Simulation summary

We ran r2SCAN+D3(BJ) on Sb4S3SeTe2 (space group R3m) and found that its formation energy is -0.22 eV/atom. We ran r²SCAN on RbYSTe (space group R3m) (on the lattice of CsYSTe) and found that its static relative permittivity is 13.1. When H5NCl2 (space group Imm2) (P = 8 GPa) is calculated with PBEsol+D3(BJ), the volume is 10.2 Å³ per atom. When Ba2Pt2Zn (space group Immm) is calculated with GGA-PBEsol (remark: without LO-TO splitting), the highest optical phonon frequency at Γ is 177 cm^-1. We ran PET-OMat-S (machine-learned potential) on Y2Sc2Ge2N (space group I4/mmm) and found that its C44 is 42.78 GPa, its Poisson's ratio (Voigt–Reuss–Hill average) is 0.238, its longitudinal sound velocity v_l (polycrystalline) is 5.693 km s⁻¹, its transverse sound velocity v_t of the polycrystalline aggregate is 3.336 km s⁻¹ and its Debye temperature derived from elastic moduli is 404.4 K. When TaV2SiC4 (space group P3m1) (-1% (10-10) biaxial strain) is calculated with r²SCAN, the volume is 11.6 Å³ per atom. When Hf2Ge (space group I4/mcm) (-1% uniaxial strain along [110]) is calculated with PET-MAD-S 1.6 (machine-learned potential), the volume is 19.0 Å³ per atom. We ran N12-SX on MnAs2 (space group Pnnm) and found that its calculated band gap E_g is 0.00 eV. We ran SCAN+rVV10 on Y3AgAl5 (space group P-62m) and found that its formation energy is -0.58 eV/atom. When NaLi3Sr2S4 (space group Cm) is calculated with r²SCAN, the a is 15.73 angstrom, the b-axis lattice constant is 4.228 angstrom, the unit cell dimension c is 7.345 angstrom, the density ρ is 2.667 g/cm3, the mean nearest-neighbour (NN) spacing is 2.619 angstrom and the interaxial angle β in the conventional cell is 117.7 deg. When MgCd2ZnSTe3 (space group Amm2) is calculated with GGA-PBEsol, the bulk elastic modulus is 44 GPa. When Hf5Pd (space group P4/mmm) is calculated with DFT-LDA (remark: doubtful: it includes the strain energy of another functional's geometry), the formation energy is -0.20 eV/atom. When KIn2 (space group Imma) is calculated with PET-OMAD-S (machine-learned potential), the lowest zone-center optical phonon frequency (negative if imaginary) is 53.05 cm^-1. When Sr3SSe2 (space group Immm) is calculated with HSE06+BSE, the refractive index n at 589 nm with electron-hole interaction is 2.446. When SnGeSi2O8 (space group Immm) is calculated with HSE06+BSE, the refractive index n at 589 nm with electron-hole interaction is 1.895. When Ba2CuAg (space group R3m) is calculated with HSE, the lowest zone-center optical phonon frequency (negative if imaginary) is 46.96 cm^-1.